threefold-coordinated Ge atom with one dangling bond and three Ge neighbours, near the interface between GeO2 and Ge(001), 1.5 Å into the Ge from interface 2; HISS (remark: one site in one model; the same calculation in HSE06 failed its lab check on Si and SiC); transition level above valence band of Ge (0/-1): 0.27 eV